At the AM05 level, oxygen on the nitrogen site in Zr<sub>3</sub>AlN<sub>2</sub> (space group P6<sub>3</sub>/mmc) (site fraction 1/12) shows a density of states N(E) averaged over approximately E<sub>F</sub> ± 0.4 eV of 0.409 states/eV per atom.

According to HSE06 hybrid DFT, Pb substituting for Pt (site 2 of 3) in PtNiAl3 (space group P3m1) (1 in 12) has a density of states N(E) averaged over approximately E<sub>F</sub> ± 0.4 eV of 0.178 states/eV per atom.

At the PBEsol+SOC level, Ni<sub>3</sub>Cu<sub>3</sub>Al<sub>2</sub> (space group P3m1) shows a density of states N(E) averaged over approximately E<sub>F</sub> ± 0.4 eV of 0.799 states/eV per atom, a maximum atom-resolved spin moment of 0.600 μB and a largest single-atom μ<sub>orb</sub> (magnitude) of 0.050 μB.

At the DFT-LDA level, In<sub>6</sub>GaBi (space group P4/mmm) shows a density of states N(E) averaged over approximately E<sub>F</sub> ± 0.4 eV of 0.457 states/eV per atom.

At the DFT-LDA level, CdMo<sub>11</sub>Ir<sub>4</sub> (space group I4<sub>1</sub>/amd) (dopants far apart) shows a density of states N(E) averaged over approximately E<sub>F</sub> ± 0.4 eV of 1.078 states/eV per atom.

At the DFT-LDA level, zinc on the aluminum site (14-fold site) in LaCu<sub>4</sub>Al<sub>8</sub> (space group C2/m) (site fraction 1/16) shows a density of states N(E) averaged over approximately E<sub>F</sub> ± 0.4 eV of 0.281 states/eV per atom.

At the HSE12s level, a neutral indium interstitial in Zr<sub>3</sub>Co<sub>2</sub>In<sub>3</sub> (space group P31m) (24-atom supercell) shows a density of states N(E) averaged over approximately E<sub>F</sub> ± 0.4 eV of 0.435 states/eV per atom.

According to DFT (PBEsol), SrAg5 (space group F-43m) has a density of states N(E) averaged over approximately E<sub>F</sub> ± 0.4 eV of 0.425 states/eV per atom.

At the r2SCAN meta-GGA level, a neutral Ca vacancy in CaCoGa4 (space group Pmma) (24-atom cell) shows a density of states N(E) averaged over approximately E<sub>F</sub> ± 0.4 eV of 0.427 states/eV per atom.

According to DFT (PBEsol), Sc<sub>8</sub>C<sub>2</sub>O (space group C2/m) has a density of states N(E) averaged over approximately E<sub>F</sub> ± 0.4 eV of 1.044 states/eV per atom.

At the DFT (PBEsol) level, a neutral silicon monovacancy (site 2 of 3) in TiNbNi<sub>2</sub>Si<sub>4</sub> (space group P4mm) (32-atom supercell) shows a density of states N(E) averaged over approximately E<sub>F</sub> ± 0.4 eV of 0.623 states/eV per atom.

According to DFT (PBEsol), silicon on the cobalt site in D019 WCo<sub>3</sub> (site fraction 1/18) has a density of states N(E) averaged over approximately E<sub>F</sub> ± 0.4 eV of 0.845 states/eV per atom, a total magnetic moment per cell of 0.000 μB and a maximum atom-resolved spin moment of 0.000 μB.

According to OFR2, platinum on the palladium site (next to 3 Ca and 6 In) in CaPdIn (space group P31m) (site fraction 1/9) has a density of states N(E) averaged over approximately E<sub>F</sub> ± 0.4 eV of 0.485 states/eV per atom.

According to HSEsol, a neutral gold monovacancy in TiAu<sub>4</sub>Zn<sub>3</sub> (space group P4/mmm) (32-atom supercell) has a density of states N(E) averaged over approximately E<sub>F</sub> ± 0.4 eV of 0.389 states/eV per atom.

According to DFT (PBEsol), Nb substituting for Al in Heusler TiCo2Al (space group Fm-3m) (1 in 8) has a density of states N(E) averaged over approximately E<sub>F</sub> ± 0.4 eV of 0.650 states/eV per atom, a near-E<sub>F</sub> spin polarization of 31.69 %, a total magnetic moment per cell of 9.698 μB and a maximum atom-resolved spin moment of 0.700 μB.

According to r2SCAN meta-GGA, FeGa (space group R-3m) has a density of states N(E) averaged over approximately E<sub>F</sub> ± 0.4 eV of 0.448 states/eV per atom, a near-E<sub>F</sub> spin polarization of -56.85 % and a maximum atom-resolved spin moment of 2.713 μB.